First-principles data

r2SCAN+U run on La₂AlVO₆ (C2/m, No. 12) finished: highest magnetic moment on any atom = 1.49 Bohr magnetons, saturation magnetization = 0.00 T, FM stabilisation energy against the most favourable competing order = -5 meV per magnetic atom